DFT results

When LuCoSi [P4/nmm] is calculated with rMS-RPBEl, the calculated bandgap energy is 0.00 eV.
We ran DD-RSH-CAM+SOC on Ba3P2O2Se6 [P-3m1, no. 164] and found that its calculated bandgap energy is 2.59 eV.
We ran DFT (PBEsol) on Ba3SrAu2O4I2 [Cm] and found that its calculated bandgap energy is 2.14 eV.
When CaPtSi [P4/nmm] is calculated with DFT-LDA, the calculated bandgap energy is 0.00 eV.
When Li2CS3 [P21/m] is calculated with HSE06+D3(BJ), the calculated bandgap energy is 2.23 eV.
We ran HSE06 hybrid DFT on SnPb3F4Br4 [Cm, no. 8] and found that its calculated bandgap energy is 3.33 eV.
When Cd2HgMg2S5 [R3m, no. 160] is calculated with HSE06 hybrid DFT, the calculated bandgap energy is 1.91 eV.
When Bi4SeTe5 [C2/m, no. 12] is calculated with HSE06+D3(BJ), the calculated bandgap energy is 0.70 eV.